Calculated properties

According to HSE, WPt8 (I4/mmm) has a density of states N(E) averaged over approximately EF ± 0.2 eV of 0.662 states/eV per atom. At the r²SCAN level, the NiAs-type scandium monotelluride(11-20) surface (18.2 Å film) shows a density of states N(E) averaged over approximately EF ± 0.2 eV of 0.718 states/eV per atom. According to DFT-LDA, the AgCuAu2Sn2(010) surface (Cmme) (13.3 Å film) has a density of states N(E) averaged over approximately EF ± 0.2 eV of 0.375 states/eV per atom. According to r²SCAN, Fe4CoAl2 (R-3m) has a density of states N(E) averaged over approximately EF ± 0.2 eV of 0.633 states/eV per atom, a degree of spin polarisation around EF of -37.16 % and a highest spin moment of any atom of 2.560 Bohr magnetons. At the LDA (VWN) level, Rh8Sn (I4/mmm) shows a density of states N(E) averaged over approximately EF ± 0.2 eV of 1.601 states/eV per atom. According to HISS, a (001)-oriented film of Pd3AuSn (about 9 Å thick (on the ordered crystal's own axes), with Ag for the outermost Sn) has a density of states N(E) averaged over approximately EF ± 0.2 eV of 0.276 states/eV per atom. At the r²SCAN level, the CoCu5Al(100) surface (I4mm) (6.5 Å film) shows a density of states N(E) averaged over approximately EF ± 0.2 eV of 0.440 states/eV per atom, a degree of spin polarisation around EF of -32.89 % and a highest spin moment of any atom of 2.094 Bohr magnetons. At the DFT-LDA level, the Sc2RuSn(110) surface (P4/mmm) (9.1 Å film) (remark: doubtful) shows a density of states N(E) averaged over approximately EF ± 0.2 eV of 0.867 states/eV per atom. At the vdW-DF-C09 level, the MgLaYAg(110) surface (P4mm) (7.9 Å film) shows a density of states N(E) averaged over approximately EF ± 0.2 eV of 1.211 states/eV per atom. According to r²SCAN+rVV10, the SrZn2Sn2(100) surface (P21/m) (14.0 Å film) (remark: doubtful) has a density of states N(E) averaged over approximately EF ± 0.2 eV of 0.261 states/eV per atom. According to HSE, Nb4Ir5Zn (P4/mmm) has a density of states N(E) averaged over approximately EF ± 0.2 eV of 0.640 states/eV per atom. At the r²SCAN level, the Ca3La4(101) surface (I4/mmm) (7.4 Å film) (remark: doubtful) shows a density of states N(E) averaged over approximately EF ± 0.2 eV of 1.513 states/eV per atom. At the GGA-PBEsol level, the Hf2AsP(11-20) surface (R3m) (5.5 Å film) shows a density of states N(E) averaged over approximately EF ± 0.2 eV of 0.490 states/eV per atom. According to BEEF-vdW, a (100)-oriented film of CdCoOS (about 11 Å thick (on the ordered crystal's own axes)) has a density of states N(E) averaged over approximately EF ± 0.2 eV of 0.461 states/eV per atom, a degree of spin polarisation around EF of -44.40 % and a highest spin moment of any atom of 2.205 Bohr magnetons. According to r²SCAN, the Sc5CuZn4(101) surface (P4/mmm) (9.6 Å film) has a density of states N(E) averaged over approximately EF ± 0.2 eV of 0.862 states/eV per atom. At the HISS level, the Sc3Rh2In3(10-10) surface (P-62m) (19.2 Å film) (remark: doubtful) shows a density of states N(E) averaged over approximately EF ± 0.2 eV of 0.433 states/eV per atom. At the HSE level, the PtAgBi2(10-10) surface (P-3m1) (3.8 Å film) shows a density of states N(E) averaged over approximately EF ± 0.2 eV of 0.201 states/eV per atom. According to N12, the (001) surface of Hf2Au8Zn (Immm) (12.7 Å film) has a density of states N(E) averaged over approximately EF ± 0.2 eV of 0.430 states/eV per atom. At the GAM level, the RhCu2In(100) surface (I-4m2) (3.9 Å film) shows a density of states N(E) averaged over approximately EF ± 0.2 eV of 0.484 states/eV per atom. At the BLYP level, Ta2W3Mo2 (R-3m) shows a density of states N(E) averaged over approximately EF ± 0.2 eV of 0.425 states/eV per atom. According to GAM, the (110) surface of TiRhCoSn (F-43m) (6.5 Å film) (remark: not the ground state; doubtful) has a density of states N(E) averaged over approximately EF ± 0.2 eV of 0.684 states/eV per atom and a highest spin moment of any atom of 1.161 Bohr magnetons. According to BEEF-vdW, a (110)-oriented film of Fe4IrAl5 (about 8 Å thick) has a density of states N(E) averaged over approximately EF ± 0.2 eV of 0.767 states/eV per atom, a degree of spin polarisation around EF of -49.58 % and a highest spin moment of any atom of 2.063 Bohr magnetons. At the vdW-DF-cx level, the Ca3Pt2In3(10-10) surface (P-62m) (19.1 Å film) (remark: doubtful) shows a density of states N(E) averaged over approximately EF ± 0.2 eV of 0.577 states/eV per atom. According to r²SCAN, the tetragonal yttrium dicarbide(001) surface (I4/mmm) (9.2 Å film) has a density of states N(E) averaged over approximately EF ± 0.2 eV of 0.363 states/eV per atom.